1. Pb2UO2(PO4)2 (P-1): r²SCAN average Bader volume per Pb atom 23.5 Å^3, average Bader volume per U atom 14.5 Å^3, average Bader volume per P atom 2.8 Å^3, average Bader volume per O atom 15.7 Å^3
2. Sr$_5$Ga$_2$As (No. 140): r²SCAN average Bader volume per Sr atom 24.3 Å^3, average Bader volume per Ga atom 42.5 Å^3, average Bader volume per As atom 53.0 Å^3
3. In$_{12}$Sn$_3$Sb (No. 123): r²SCAN average Bader volume per In atom 25.9 Å^3, average Bader volume per Sn atom 29.1 Å^3, average Bader volume per Sb atom 32.4 Å^3
4. EuIr$_2$P$_2$ (No. 154): r²SCAN average Bader volume per Eu atom 18.8 Å^3, average Bader volume per Ir atom 20.5 Å^3, average Bader volume per P atom 15.7 Å^3
5. Cs3Ca2H7 (I4/mmm): r²SCAN average Bader volume per Cs atom 39.0 Å^3, average Bader volume per Ca atom 14.6 Å^3, average Bader volume per H atom 16.2 Å^3
6. C$_{14}$H$_{10}$F$_2$N$_2$ (No. 14): r2SCAN+rVV10 average Bader volume per C atom 10.0 Å^3, average Bader volume per H atom 6.3 Å^3, average Bader volume per N atom 15.0 Å^3, average Bader volume per F atom 16.4 Å^3
7. HfPdAu (Cmmm): r²SCAN average Bader volume per Hf atom 12.8 Å^3, average Bader volume per Pd atom 19.0 Å^3, average Bader volume per Au atom 20.8 Å^3
8. TlMg$_2$In$_2$Cl$_7$ (No. 12): r2SCAN+rVV10 average Bader volume per Tl atom 29.7 Å^3, average Bader volume per Mg atom 5.3 Å^3, average Bader volume per In atom 32.3 Å^3, average Bader volume per Cl atom 29.4 Å^3